DFT results

## BeCd4S4Se [R3m]
DFT-r2SCAN results
hole effective mass (harmonic mean over directions): 0.443 m0

## cubic Cu4AuZr [No. 216], under biaxial strain of -1.6% in the (111) plane
EAM (force field) results
average volume per atom: 13.6 Å³/atom

## tetragonal Sn3NiSr [No. 107]
DFT (LDA) results
calculated VBM–CBM gap: 0.00 eV
measured: band gap 0 eV (a metal, no gap)

## monoclinic Ag2B2Te2SSe [No. 5]
DFT-HSE06 results
remark: doubtful: the cell and its end members may not have kept one structure
mixing enthalpy with respect to C2 Ag2B2S3Se and C2 Ag2B2Te3Se: 4.651 meV/atom